With a learned potential, harmonic, on a structure that the potential relaxed and DFT didn't, we obtain for SnTiF6 (space group No. 1) a lowest optical phonon at Γ (negative if imaginary) by a learned potential of 43 cm⁻¹, a highest phonon at Γ without the LO shift by a learned potential of 711 cm⁻¹, a lowest phonon among the waves that double the cell (negative if imaginary) by a learned potential of 28 cm⁻¹, a top of the phonon spectrum by a learned potential of 755 cm⁻¹, a mean phonon frequency by a learned potential of 276 cm⁻¹ and a ratio of the lowest phonon gap's upper edge to its lower (1 if there is no gap) by a learned potential of 1.08.